Computed values

DFT (r2SCAN) gives ScHf6N8 (Fm-3m, #225) a G of 186 GPa and a Young's modulus of 449 GPa.
DFT (r2SCAN) predicts that Sc4Se3S (Cmmm, #65) has a G of 47 GPa and a Young's modulus of 121 GPa.
DFT (r2SCAN) gives Y3Si6N11 (P4bm, #100) a G of 102 GPa and a Young's modulus of 251 GPa.
r2SCAN+rVV10 gives LiGe3AsTe5 (R3m, #160) a G of 24 GPa and a Young's modulus of 60 GPa.
DFT (r2SCAN) gives LiTaO2 (P63/mmc, #194) a G of 94 GPa and a Young's modulus of 237 GPa.
DFT (r2SCAN) predicts that NaPd3O4 (Pm-3n) has a G of 62 GPa and a Young's modulus of 167 GPa.
r2SCAN+rVV10 gives Hg8Cd7MoTe8Se8 (P1, #1) a G of 11 GPa and a Young's modulus of 31 GPa.
DFT (r2SCAN) gives K2Ta5O9 (P4/mmm) a G of 126 GPa and a Young's modulus of 315 GPa.
DFT (r2SCAN) predicts that HfV3C (Pnma, #62) has a G of 109 GPa and a Young's modulus of 277 GPa.
r2SCAN+rVV10 gives Ti4CoPd (P4/mmm) a G of 70 GPa and a Young's modulus of 181 GPa.
r2SCAN+rVV10 gives LiPbI3 (P21/m, #11) a G of 5 GPa and a Young's modulus of 14 GPa.
r2SCAN+rVV10 predicts that Sc3Hf2Sb3 (P63/mcm, #193) has a G of 53 GPa and a Young's modulus of 134 GPa.